First-principles data

At the r2SCAN+rVV10 level, an F atom (in C5HF6O2; bonded to C; F-C 1.32 Å; one of 2 alike) of reacted hexafluoroacetylacetone (enol) (split into C5HF6O2 (on Hf) and H (on O)) on fluorinated (001)-oriented m-HfO2 slab with 7.6 bridge-bonded F atoms per nm² (at a coverage of 0.95/nm²) (remark: one of several forms of this termination; the surface is metastable, as it has a lower form; other products may be lower) shows a perpendicular height above the outermost heavy atom of the adsorbate-free substrate of 2.2 Å.